Simulation summary

Task: estimate the r²SCAN+rVV10 result for P2/c ScTaO₄ (010) on an Ibam SiSe₂ (110) substrate.
Answer: W_sep 0.21 J/m^2, smallest cross-interface atomic separation 2.87 angstrom and interface dipole 0.68 eV

Task: estimate the r²SCAN+rVV10 result for I41/amd YSi2(001) on P4/mmm MnIr(112).
Answer: W_sep 4.22 J/m^2, smallest cross-interface atomic separation 2.30 angstrom and ΔΦ (YSi₂ relative to MnIr) 0.19 eV

Task: estimate the r²SCAN+rVV10 result for I-42d AgInS₂ (101) on a P6₃/m Ca₅P₃O₁₂F (11-20) substrate.
Answer: W_sep 0.67 J/m^2, smallest cross-interface atomic separation 2.14 angstrom and interface dipole 2.02 eV

Q: What does r²SCAN+rVV10 give for C2/m TaSb₂ (001) on a Pnma NiGe (011) substrate?
A: The W_sep is 2.64 J/m^2, the smallest cross-interface atomic separation is 2.54 angstrom and the ΔΦ (TaSb₂ relative to NiGe) is -1.08 eV.